DFT results

| compound | space group | system | functional | result |
|---|---|---|---|---|
| MgRu2O6 | P42/mnm | (101) surface, ending in O over RuO | DFT-r2SCAN | outward displacement of the outermost O atoms relative to the slab centre 0.92 Å |
| MnSiO3 (110) | C2/c | outermost layer O, subsurface Mn | r²SCAN+U | energy of filled surface states above the top of the valence band 0.34 eV; direction-averaged surface stress (tensile positive) 2.1 N/m |